With MACE-MPA-0 (machine-learned potential), we obtain for Si incorporated on the O sublattice (next to 3 Ga) in Ga1 In1 O4 Zn1 in R3m (1 in 28) a substitution energy of 6.06 eV. Calculations on Au1 Ga1 Se2 (010) in Pna2₁ (8.5 Å film) with DFT (LDA) (remark: doubtful: it includes the strain energy of another functional's geometry) yield a surface formation energy of 0.33 J m-2. With r2SCAN+rVV10, we obtain for Ga2 Pd9 Ta1 in P4/mmm a DOS within ~0.4 eV of EF of 0.433 states/eV per atom. Calculations on a neutral Co antisite on the Ge site in Co4 Ge2 Si2 Zr3 in Immm (33-atom cell) with DFT-PBEsol yield a DOS within ~0.4 eV of EF of 0.780 states/eV per atom. Calculations on C3 Cr2 Y2 in C2/m with DFT-HSE06 yield a DOS within ~0.4 eV of EF of 0.373 states/eV per atom. With DFT-r2SCAN, we obtain for B incorporated on the N sublattice in C1 Ca1 N1 Ni1 in P4/nmm (1 in 8) an a-axis length of 3.477 Å, a c of 7.438 Å, an average distance from the dopant site to its nearest neighbor of 1.415 Å and a ΔV_atom/V_atom of 2.262 %. With DFT (LDA), we obtain for the (010) surface of In4AlP2As3 in Cm (8.4 Å film) an EA of 4.14 eV. Calculations on Te incorporated on the S sublattice (5-fold site) in S4 Sc3 in P1̄ (1 in 16) with DFT-HSE06 yield a DOS within ~0.4 eV of EF of 0.250 states/eV per atom.